Computed values

ordered Hf0.5Zr0.5O2 (space group P21/m) / DFT-PBEsol (remark: doubtful) / hole effective mass mh* harmonically averaged over directions: 1.832 m₀
anatase-type SnO2 (space group I41/amd), -1.2% biaxial strain in the (001) plane / DFT (r2SCAN) (remark: doubtful) / hole effective mass mh* harmonically averaged over directions: 3.784 m₀